First-principles data

LAK on r2SCAN geometries gives a Zn atom (bonded to 4 O; to 5 O without the defect; 2.32 Å from the defect) at an O vacancy (charge +2; the missing O was bonded to 1 Ga and 3 Zn; nearest metals Zn at 2.1 Å, Zn at 2.1 Å, Ga at 2.1 Å, Zn at 2.3 Å and Ga at 3.1 Å) in glassy InGaZnO4 (remark: such values missed their lab check; a learned potential made the glass) an electric quadrupole interaction constant C_Q(⁶⁷Zn) of -31.2 MHz.